Calculated properties

Compound; System; Method; Remark; Result
a free-standing (001) film of 2 cation layers cut from tetragonal (P42/nmc) HfO2; indexed on a 3.6 × 3.6 × 5.2 Å cell, with 2 H2O taken up on each face per 25 Å² cell; HSE06 on r2SCAN+rVV10 geometries; "the same calculation in r2SCAN+rVV10 missed its lab check; it may have no barrier to the lower form; the bare film was held to its symmetry; only metastable"; energy change from the bare film (per H2O taken up, negative if favorable) -0.853 eV
a free-standing (100) film of 6 cation layers cut from antipolar orthorhombic (Pbca) Hf0.5Zr0.5O2; indexed on a 10.0 × 5.2 × 5.1 Å cell, Hf and Zr in alternate planes, with 1 × (O replaced by 2 F) on each face per 27 Å² cell; r2SCAN+rVV10; "not checked against measurements; the bare film is only metastable"; "energy change from the bare film (per O replaced by 2 F, taking up HF and giving off H2O, negative if favorable) -2.733 eV; change in ionisation energy from the bare film (from the bulk band edge, mean of both faces) 1.18 eV"
polar o-phase (Pca21) ZrO2 (001) film with 6 layers of metal ions and vacuum on both sides; polar c axis, 1 O replaced by 2 Cl apiece on each surface per 27 Å² cell, faces labeled by the as-cut polarization; r2SCAN on r2SCAN+rVV10 geometries; "not checked against measurements; the film left that phase as it relaxed, and what it became depends on the search; rough, as the bare film leaves this phase"; energy change from the bare film (per O replaced by 2 Cl, taking up HCl and giving off H2O, negative if favorable) -0.688 eV
a free-standing (001) film of 6 cation layers cut from θ (C2/m) Al2O3; indexed on a 11.8 × 2.9 × 5.6 Å cell, 2×1 cell, with 5 H2O taken up on each face per 34 Å² cell; LDA on r2SCAN+rVV10 geometries; the same calculation in r2SCAN+rVV10 missed its lab check; energy change from the bare film (per H2O taken up, negative if favorable) -1.718 eV